DFT results

Cu2AlGaO4 [Imm2] / SCAN / calculated lowest direct bandgap 1.812 eV
Zr2PbCaO6 [Amm2], at 8 gigapascals / PBEsol / calculated lowest direct bandgap 3.084 eV